Calculated properties

additional aluminum atom in the amorphous HfO₂ matrix, charge state q = +1, lowest-energy site per supercell, averaged over supercells | r2SCAN (remark: this method missed its lab check; a learned potential made the glass; charge or spin leaves the guest in some cells) | minimum interatomic distance to Al 1.81 Å